Calculations on trigonal Pb$_{2}$SnS$_{2}$Te [P$\bar{3}$m1] (-1.2% uniaxial strain along [0001]) with DFT-HSE06 yield a computed lowest direct band-gap energy E$_{dir}$ of 0.552 eV, a strain energy of 0.660 meV atom⁻¹ and a σ (uniaxial, tension positive) of -0.601 GPa.
Calculations on hexagonal NaIrTe$_{2}$ [P6$_{3}$/mmc] with PBE0 yield a computed lowest direct band-gap energy E$_{dir}$ of 1.963 eV.